Simulation summary

## intermetallic Ba2In(010) surface (Pnma, #62), 11.7 Å film
r2SCAN results
density of states within about 0.2 eV of the Fermi level: 0.863 states/eV per atom

## Ag2FeSnSe4 (silver iron tin selenide) (Pmn21, #31), lead replacing tin, 1 in 4
MACE-MPA-0 (machine-learned potential) results
substitution energy: 0.3 eV

## SnZrS3Se (Cm, #8), neutral zirconium vacancy, 36-atom cell
PBE0 results
calculated widest gap near the Fermi level: 1.767 eV
calculated gap between filled and empty levels: 1.767 eV

## In2Sb4O8BrCl (I4/mmm, #139)
rMS-RPBEl results
remark: doubtful: it includes the strain energy of another functional's geometry
energy of mixing from InSb2O4Br and InSb2O4Cl in the P4/mmm structure: 1.389 meV/atom

## KCuH2 (potassium copper hydride) (C2/m, #12), (110) slab, 4.2 Å film
HSE06 results
remark: doubtful: it includes the strain energy of another functional's geometry
surface energy: 0.3 J/m2

## intermetallic Ga2Mg3Bi3 (Fmmm, #69)
PET-MAD-S 1.6 (machine-learned potential) results
volume: 25 Å³/atom

## NiCoPdIrSi2 (Pmm2, #25)
HSE12 results
volume: 12 Å³/atom

## OsAl (Pm-3m), (110) surface, 12.7 Å film
HSEsol results
work function: 5.0 eV